DFT results

HSE06 on r2SCAN+rVV10 geometries gives rock salt AlN with Zn on 8.33% of the cation sites and Ti on 8.33% of the cation sites (stress-free, one quasi-random Al40Zn4Ti4N48 cell) (remark: this method missed its lab check) a calculated bandgap energy (counting any defect levels) of 2.45 eV. HSE06 on r2SCAN+rVV10 geometries gives polar orthorhombic (Pca21) ZrO2 with Sn on 18.8% of the cation sites (zero stress, single Zr26Sn6O64 SQS, homogeneous polarization switching via Pbcm, O ions crossing the cation planes) a calculated bandgap energy (at the transition state) of 4.90 eV. r2SCAN+rVV10 gives P21/c ZrO2 with 3.12% of the cations replaced by Ba, charge-balanced by O vacancies at 1.56% site concentration (zero external stress, random alloy modelled by one Zr31BaO63 SQS) (remark: not checked against measurements) a calculated bandgap energy (counting any defect levels) of 4.17 eV. HSE06 on r2SCAN+rVV10 geometries predicts that wurtzite GaN with Gd on 25% of the cation sites (stress-free, one quasi-random Ga36Gd12N48 cell) (remark: this method missed its lab check; 4f levels left out) has a calculated bandgap energy (counting any defect levels) of 2.93 eV. HSE06 on r2SCAN+rVV10 geometries predicts that TiO2 in the rutile structure with Mg on 1 of the Ti sites and H on 2 of the interstitial sites in 8 formula units (lowest-energy configuration found, relaxed to zero stress, space group Cm) (remark: not checked against measurements) has a calculated bandgap energy of 3.98 eV. DFT-LDA gives GaN (wurtzite), Li content 12.5% and Ti content 25% of cation sites (zero external stress, random alloy modelled by one Ga30Ti12Li6N48 SQS) (remark: the same calculation in HSE06 missed its lab check) a calculated bandgap energy (counting any defect levels) of 1.23 eV. HSE06 on r2SCAN+rVV10 geometries gives the polar Pca2₁ phase of HfO2 with 3.12 cat.% Ca and compensating vacancies on 1.56% of O sites (epitaxially strained to the (111) plane of the polar phase at -2% biaxial strain, in its own lowest-energy orientation, single Hf31CaO63 SQS) (remark: not checked against measurements) a calculated bandgap energy (counting any defect levels) of 5.27 eV. r²SCAN gives tetragonal (P42/nmc) HfO2:Nd with Nd at a cation-site fraction of 6.25% and compensating V_O at an O-site fraction of 1.56% (epitaxially strained to the (111) plane of the polar phase at +2% biaxial strain, in its own lowest-energy orientation, single Hf30Nd2O63 SQS) (remark: not checked against measurements; the tetragonal cell is distorted, and is tetragonal only on average; 4f levels left out) a calculated bandgap energy (counting any defect levels) of 4.91 eV.